Calculated properties

DD-r2SCAN run on monoclinic ZrO2 [P21/c], N on O's site, on the O site with 3 Zr neighbours at a mean 2.09 Å, net spin 0 μB at charge +3 and 1 μB at charge +2, in a metastable form at charge +2 (remark: one charge is never the lowest (negative U); the spin is unsure; a lower electronic state was found; such values missed their lab check) finished: vertical emission energy if radiative (electron capture at charge +3) = 0.40 eV
HSE06-D3(BJ)//r2SCAN+rVV10 run on LiF(100), ligand transfer F* + HfCl4 → Cl* + HfFCl3, which hands Cl to a top Li atom (originally bonded to 5 F), 1.18 nm² cell (remark: r2SCAN+rVV10 missed its lab check on barriers; no saddle was found) finished: activation barrier (from the adsorbed state) = 1.28 eV
HSE06 on r2SCAN geometries run on amorphous In-Zn-O with In:Zn = 2:1, In atom (bonded to 5 O; 2.12 Å from the defect) at an O vacancy holding one H (charge +1; as H on metal; the missing O was bonded to 2 In and 2 Zn; nearest metals Zn at 1.8 Å, Zn at 2.0 Å, In at 2.1 Å, In at 3.0 Å and In at 3.7 Å) (remark: such values missed their lab check, which had only other elements; a learned potential made the glass; includes a lasting rearrangement of the glass) finished: quadrupole coupling C_Q of ¹¹⁵In = -215 MHz
ωB97X-D3(BJ) run on gaseous MoCl5(py), name: pentachloro(pyridine)molybdenum finished: highest Hirshfeld spin population on one Cl atom = 0.07, Hirshfeld spin population on the pyridine ligand = 0.02
r2SCAN on HSE06 geometries run on Si (silicon), Au at a substitutional site neighboring Ga at a substitutional site, charge +1, spin 1/2, about Cs symmetry, nucleus: Si with 3 Si at 2.33 to 2.37 Å and 1 Au at 2.44 Å, 4.09 Å from the atom with the most spin, mean of 2 alike finished: net spin on the atom (in its Voronoi cell) = 0.072 electrons
DD-RSH-CAM run on MgZnO2 [Pmc21, #26], Au-on-Zn substitution, ordered alloy finished: distance from the Au atom to its nearest neighbour, O (charge +3) = 1.95 Å, displacement of the Au atom from the lattice site (charge +3) = 1.14 Å, distance from the Au atom to its nearest neighbour, O (charge +2) = 1.98 Å, displacement of the Au atom from the lattice site (charge +2) = 0.46 Å, distance from the Au atom to its nearest neighbour, O (charge +1) = 2.01 Å, displacement of the Au atom from the lattice site (charge +1) = 0.44 Å
r2SCAN on r2SCAN+rVV10 geometries run on fluorinated (-111) facet of m-HfO2 (θ_F = 18.3 nm⁻²), surface F atom (bonded to Hf, and to Ti of the adsorbate; level with the adsorbate-free surface's top heavy atom; one of 2 alike) beside intact adsorbed TiCl4, at a coverage of 0.76/nm² (remark: the surface is metastable, as it has a lower form; partly dissociated, with a bond stretched by over 18%; a bond of the surface opens) finished: Bader charge of F (ground state) = -0.72 e, Bader charge of F (with the core hole, counting its charge) = -0.01 e, range of the initial-state F 1s shifts over the like atoms (highest less lowest) = 0.17 eV
rev-vdW-DF2 run on NiHCl adsorbed on Al-terminated Ni2Al3(10-11) finished: shortest bond from adsorbate Ni to surface Al = 2.33 Å, shortest bond from adsorbate Cl to surface Al = 2.29 Å, shortest bond from adsorbate H to surface Al = 1.79 Å, Ni-Cl bond length within the adsorbate = 2.37 Å, Ni-H bond length within the adsorbate = 1.62 Å
ωB97X-D3(BJ) run on the product complex of the gas-phase ligand exchange Rh(C2H4)2(acac) + SiH2Cl2 → Rh(C2H4)2Cl + SiH2ClOC(CH3)(CHC(CH3)(O)), singlet; acac: acetylacetonate finished: Si-O distance (bond that the reaction forms) = 1.72 Å, Si-O Mayer bond order (bond that the reaction forms) = 1.55
r2SCAN+rVV10 run on wz-ZnO with Ga and compensating vacancies on 12.5% and 6.25% of the cation lattice sites, respectively, stress-free, Zn39Ga6O48 SQS supercell, one configuration (remark: this method missed its lab check) finished: optical permittivity perpendicular to c = 4.12, optical permittivity along c = 4.18
GGA-PBEsol run on pristine Mo(110), band of the symmetric Ru-C stretch of CH2 bonded to C and Ru (one mode per cell) at the reacting site after the step Ru(dmbd)(CO)3 → Ru(dmbd)(CO)2* + CO* (dmbd = 2,3-dimethylbutadiene), simulation cell of 1.1 nm² (remark: such values missed their lab check in r2SCAN+rVV10; the product may have lower forms) finished: harmonic wavenumber = 385 cm-1
LAK on r2SCAN geometries run on amorphous Ga2O3, Ga atom (bonded to 5 O at 1.85 to 2.10 Å) (the higher in coupling of 2 such), pristine, quenched model 7 (remark: such values missed their lab check; a learned potential made the glass) finished: quadrupole coupling C_Q of ⁷¹Ga = -6.3 MHz
HSE06 on r2SCAN geometries run on amorphous In-Ga oxide (In:Ga = 1:2), O atom (neighbours Ga at 1.82 Å (which has 3 O), Ga at 1.89 Å (5 O), In at 2.10 Å (6 O); 2.7 Å from the defect) at an O vacancy (charge 0; the missing O was bonded to 3 Ga; nearest metals Ga at 1.4 Å, Ga at 1.6 Å, Ga at 2.3 Å, In at 3.2 Å and In at 3.7 Å) (remark: such values missed their lab check; a learned potential made the glass; includes a lasting rearrangement of the glass) finished: quadrupole coupling C_Q of ¹⁷O = 4.85 MHz, field-gradient asymmetry η = 0.60
LDA on PBEsol geometries run on Al2Ti [Cmmm, #65], Ti randomly substituted for Al, 6.2 per 100 lattice sites, i.e. 9% of the Al sublattice, ferromagnetic initialization (remark: relaxed without spin) finished: mean size of an atom's magnetic moment = 0.00 μB, largest size of an atom's magnetic moment = 0.01 μB
GGA-PBEsol run on α-cristobalite SiO2(101) surface with 4.9 NH2/nm², band of the Si-N stretch of NH2 bonded to Si (mixed with the motion of the slab's own bonds; 4 modes per cell) at the reacting site after the step N-H* + HfCl4 → N-HfCl3* + HCl, simulation cell of 1.6 nm² (remark: such values missed their lab check in r2SCAN+rVV10; one of several forms of this termination; the product may have lower forms) finished: harmonic wavenumber (intensity-weighted mean) = 860 cm-1
HSE06 ΔSCF on r2SCAN geometries run on amorphous oxide with a metal composition of In:Ga:Zn = 1:3:2, Zn atom (with a share of the trapped electrons; neighbours O at 1.97, 1.98 and 2.19 Å; nearest metal In at 2.62 Å; 2.77 Å from the defect) at interstitial H (charge -1; as a hydroxyl; nearest metals Zn at 2.4 Å, Ga at 2.4 Å, In at 2.7 Å, Zn at 2.8 Å and Zn at 2.8 Å) (remark: not checked against measurements; a learned potential made the glass; metals trap two of the electrons, and in HSE06 such forms are almost never as stable as charge +1; without the cell's charged background, about 0.2 eV higher per unit of positive charge) finished: core-level Zn 2p binding-energy shift (relative to its element's mean in the defect-free film) = -0.12 eV
r2SCAN with semicore states run on amorphous In-Ga-O with In:Ga = 2:1, In atom (bonded to 6 O at 2.11 to 2.36 Å), pristine, quenched model 4 (remark: such values missed their lab check, which had only other elements; a learned potential made the glass) finished: quadrupole coupling C_Q of ¹¹⁵In = -109 MHz
HSE06-D3(BJ)//r2SCAN+rVV10 run on α-Al2O3(0001) hydroxylated to 15.3 bridging OH/nm², reaction O-H* + O-Ta(NtBu)(NEt2)2* → (O)2Ta(NtBu)(NEt2)* + HNEt2 (later ligand exchange; following O-H* + Ta(NtBu)(NEt2)3 → O-Ta(NtBu)(NEt2)2* + HNEt2; the grafted Ta is bonded to one O and two OH of the surface), simulation cell of area 1.37 nm² finished: calculated gap of the thin slab with its surface states (before the step) = 4.30 eV, highest occupied level of the slab (before the step, relative to vacuum) = -5.22 eV, lowest unoccupied level of the slab (before the step, relative to vacuum) = -0.91 eV, calculated gap of the thin slab with its surface states (at the transition state) = 4.60 eV, calculated gap of the thin slab with its surface states (after the step, with any gaseous product gone) = 4.52 eV, highest occupied level of the slab (after the step, with any gaseous product gone, relative to vacuum) = -5.56 eV
transition-state theory with Eckart tunneling on r2SCAN-D4//ωB97X-D3(BJ) run on reaction of SnH3Cl with H2 to form SnH4 and HCl in the gas phase (remark: the same calculation in ωB97M-V missed its lab check on rates) finished: log10 of the rate constant in cm³ molecule⁻¹ s⁻¹ (100 °C, high-pressure limit) = -35.9, log10 of the rate constant in cm³ molecule⁻¹ s⁻¹ (200 °C, high-pressure limit) = -30.7, log10 of the rate constant in cm³ molecule⁻¹ s⁻¹ (300 °C, high-pressure limit) = -27.3, log10 of the rate constant in cm³ molecule⁻¹ s⁻¹ (400 °C, high-pressure limit) = -24.9
RPBE//rev-vdW-DF2 run on the reaction Si3H8* → SiH3SiH2* + SiH3* on Si-terminated NbSi2(10-12) precovered with 16.9 Nb per nm², 1.53 nm² cell (remark: the surface itself rearranges; the layer rearranges into a lower form than its reference; the layer is metastable; only an estimate, as no saddle converged; a reactant or product has no intact minimum; the clean surface's value is doubtful) finished: energy of the transition state less that on the clean surface, both relative to the gas = -1.31 eV
CCSD(T)//ωB97X-D3(BJ) run on the gas-phase oxidative addition MoBr4 + CH4 → MoH(CH3)Br4 (remark: the same calculation in ωB97M-V missed its lab check on transition metals' reaction enthalpies) finished: reaction enthalpy at 298 K = 188.3 kJ/mol
optB88-vdW//rev-vdW-DF2 run on the reaction Al(N(CH3)2)2Cl* → Al(N(CH3)2)Cl* + N(CH3)2* on Al/Cu-terminated θ-CuAl2(101) (remark: this method puts whole depositions too far uphill) finished: reaction energy (each species adsorbed separately) = 0.20 eV
DD-r2SCAN run on GaP (gallium(III) phosphide), Rh-on-Ga substitution, net magnetization 3 μB (q = -1), 2 μB (q = -2) finished: mass-weighted displacement ΔQ between the charge states (-1/-2) = 2.28 amu^½ Å, largest displacement of an atom between the charge states (-1/-2) = 0.13 Å
harmonic transition-state theory on r2SCAN+rVV10//rev-vdW-DF2 run on reaction ZrCpCl3* → Zr(cyclo[CCHCHCHCH])Cl3* + H* on Al-terminated D023-ZrAl3(110) (remark: the same calculation in rev-vdW-DF2 missed its lab check on barriers; further bonds break past the saddle) finished: log10 of the forward rate constant in s⁻¹ (200 °C) = 4.4, log10 of the forward rate constant in s⁻¹ (300 °C) = 5.8, log10 of the forward rate constant in s⁻¹ (400 °C) = 6.8, log10 of the backward rate constant in s⁻¹ (300 °C, per site at unit coverages) = 2.7, log10 of the reaction probability per collision from the gas (300 °C) = 0.0
RPBE//r2SCAN+rVV10 run on initially clean cubic TaN(100) after adsorption of 7.8 F atoms per nm², reaction HF(g) → F(surface) + 1/2 H2(g), cell area 0.77 nm² (remark: not checked against measurements; r2SCAN+rVV10's magnetism here may be an artefact; the starting surface has a lower form) finished: mean reaction energy (from zero up to this coverage) = -1.46 eV
GGA-PBEsol run on clean TiN(100) slab, band of the antisymmetric Ti-N stretch of N bonded to Mo and five Ti (the lower in wavenumber of 2 such; one mode per cell) at the reacting site after the step MoO2Cl2 → MoO2Cl* + Cl*, simulation cell of 1.2 nm² (remark: not checked against measurements; the product may have lower forms) finished: infrared intensity (per cell, field normal to the surface) = 0.0 km/mol
LAK on r2SCAN geometries run on amorphous oxide with a metal composition of In:Ga:Zn = 2:3:1, O atom (bonded to 1 In and 2 Ga; 2.69 Å from the defect) at an O vacancy holding one H (charge +1; as H on metal; the missing O was bonded to 2 Ga and 1 Zn; nearest metals Ga at 1.7 Å, Zn at 2.2 Å, Ga at 2.2 Å, Zn at 2.8 Å and Ga at 3.2 Å) (remark: such values missed their lab check; a learned potential made the glass; includes a lasting rearrangement of the glass) finished: quadrupole coupling C_Q of ¹⁷O = 4.96 MHz
ωB97M-V//ωB97X-D3(BJ) run on bimolecular gas-phase exchange RhCl3 + SiH(CH3)3 → RhHCl2 + SiCl(CH3)3 (remark: not checked against measurements; a ground state's spin is unsure) finished: activation enthalpy at 298 K (from separated reactants, triplet path) = -80.6 kJ/mol
PBEsol on r2SCAN+rVV10 geometries run on free-standing ZrO2 slab (parent phase: polar orthorhombic Pca21, orientation: (010), cation layers: 6), polarization axis c, 2×1 in-plane supercell, no surface passivation, 2 Zr replaced by Gd plus 1 O vacancy per 54 Å², substitution one cation layer below the outermost (remark: not checked against measurements; the doped film is only metastable) finished: solution energy (taking up bixbyite Gd2O3 and giving off monoclinic ZrO2) = -0.014 eV per Gd, change on doping in the vacuum-level step (face near the dopants minus far face) = 0.26 eV
PBEsol on HSE06 geometries run on InGaZnO4 (IGZO) [P2/m, #10], W-on-In substitution, Ga and Zn ordered in rows, charge +1, spin 1, on the In site with 6 O at a mean 2.19 Å, about C2h symmetry, nucleus: Zn with 4 O at 1.96 to 2.04 Å, 3.55 Å from the atom with the most spin, mean of 4 alike (remark: sensitive to the k-mesh) finished: quadrupole coupling eQVzz/h of ⁶⁷Zn = 7.54 MHz, net spin on the atom (in its Voronoi cell) = 0.003 electrons
r2SCAN+rVV10 run on clean hexagonal La2O3(0001), gain peak (mostly the C-H stretch of CH3 bonded to N; the lower in wavenumber of 2 such) in the infrared difference spectrum (after less before, reacting groups only, field normal to the surface, 20 cm-1 line width) of the step SiMe3(NMe2) → SiMe3* + NMe2*, simulation cell of 1.2 nm² (remark: such values missed their lab check in r2SCAN+rVV10; the product may have lower forms) finished: harmonic wavenumber = 2705 cm-1
HISS run on a regular Si-Si bond near the interface of SiO2 on Si0.75Ge0.25(001) strained to Si, 1.6 Å into the Si0.75Ge0.25 from interface 1, total charge 0, reaction: Si-Si + H2S → Si-SH + H-Si (remark: one path at one site in one model; an end point may not be fully relaxed; more than one step, with one saddle converged; the reactants have a lower arrangement; not checked against measurements) finished: forward barrier = 2.26 eV